Benchmark for Pt3Si (I4/mcm)

Lattice constant a
- calculated, r2SCAN meta-GGA: 5.489 Å
- measured: 5.46 Å (U3Si type)

Lattice constant c
- calculated, r2SCAN meta-GGA: 7.818 Å
- measured: 7.86 Å (U3Si type)